Simulation summary

| formula | symmetry | method | wavelength (dip in reflectance) [nm] | reflectance (dip in reflectance) [%] |
|---|---|---|---|---|
| YPt$_2$Ga$_2$ | I4/mmm | r2SCAN meta-GGA | 470 | 33 |
| KBaBiPoO$_6$ | P2$_1$/m | r2SCAN meta-GGA | 400 | 11 |
| Y4Ag3In | R-3m | r2SCAN meta-GGA | 460 | 38 |
| HfZrCN | R3m | r2SCAN meta-GGA | 500 | 16 |
| NiCo$_2$Se$_6$ | C2/m | r²SCAN+rVV10 | 620 | 48 |
| SrPt4Ge12 | Im-3 | r2SCAN meta-GGA | 600 | 43 |
| Hf2MoGa | P4/mmm | r2SCAN meta-GGA | 620 | 47 |
| MgInSi | P2$_1$/m | r2SCAN meta-GGA | 500 | 52 |
| VCo$_5$ | Cmmm | r2SCAN meta-GGA | 550 | 59 |
| MgZrTi$_2$N | P4/mmm | r2SCAN meta-GGA | 450 | 48 |
| Mg$_{14}$ZnAlO$_{16}$ | Pmmm | r2SCAN meta-GGA | 550 | 3 |
| IrAuIn$_4$ | P4/mmm | r2SCAN meta-GGA | 500 | 40 |
| B11 TiAg | P4/nmm | r2SCAN meta-GGA | 440 | 47 |
| Sr$_3$Mg$_2$In$_3$ | Cmcm | r2SCAN meta-GGA | 450 | 46 |
| ScPd$_2$Cd | Fm$\bar{3}$m | r2SCAN meta-GGA | 520 | 35 |
| Sc$_5$SbSe$_4$ | Immm | r2SCAN meta-GGA | 540 | 21 |
| BaRuInGa$_2$ | P4/mmm | r2SCAN meta-GGA | 500 | 43 |
| Au$_2$HfIn | P4/mmm | r2SCAN meta-GGA | 450 | 51 |
| Co$_4$Zn$_3$ | I4/mmm | r2SCAN meta-GGA | 400 | 50 |
| Sc$_2$Ru$_5$GaB$_2$ | P4/mbm | r2SCAN meta-GGA | 540 | 37 |
| Mg$_7$Au$_2$In | I4/mmm | r2SCAN meta-GGA | 720 | 61 |
| Y3IrGe3 | C2/m | r2SCAN meta-GGA | 650 | 40 |
| BaLaAuSi$_3$ | Fmmm | r2SCAN meta-GGA | 660 | 42 |
| CaLa$_2$YRu | P4/mmm | r2SCAN meta-GGA | 520 | 49 |
| LaMg$_2$Cu$_2$Ge$_2$ | R$\bar{3}$m | r2SCAN meta-GGA | 550 | 39 |
| Ag2AuTe3 | Immm | r2SCAN meta-GGA | 530 | 20 |
| LaCuAuIn | F$\bar{4}$3m | r2SCAN meta-GGA | 420 | 32 |
| Dy$_2$MgSi$_2$ | P4/mbm | r2SCAN meta-GGA | 390 | 45 |
| HfZr3Sb4 | R3 | r2SCAN meta-GGA | 410 | 42 |
| SnNbSe$_2$ | P$\bar{6}$m2 | r2SCAN meta-GGA | 550 | 39 |
| ScRuGa$_5$ | P4/mmm | r2SCAN meta-GGA | 440 | 49 |
| La$_5$AsTe$_4$ | I4/mmm | r²SCAN+rVV10 | 700 | 14 |